Simulation summary

crystal; symmetry; case; functional; remark; length of the shortest zinc-tellurium bond at the Zn core [Å]; d_max(Zn–Te) at the Zn core [Å]; d(Zn-Zn) at the Zn core [Å]
zinc telluride (ZnTe); F-43m; sessile Lomer edge dislocation, slip vector 1/2⟨110⟩ on (001), dislocation line ∥ ⟨110⟩, minimum-energy core of those found, 21 Å between the two cores of the dipole; DFT (r2SCAN); "not checked against measurements; the crystal between the cell's cores is strongly sheared"; 2.53; 2.88; 2.33